Calculated properties

B1 ZrN by DFT-LDA → formation energy -2.19 eV/atom [experiment: formation enthalpy -87 kcal/mol, or -1.89 eV/atom (298 K)]